First-principles data

Calculations on Au3La2Y in Cmmm with r2SCAN yield a density of states at the Fermi energy including spin-orbit interaction of 0.69 per eV per atom.

With r2SCAN, we obtain for Hf2Rh3Sc2 in R-3m a density of states at the Fermi energy including spin-orbit interaction of 0.38 per eV per atom and a cohesive energy with SOC of 5.99 eV per atom.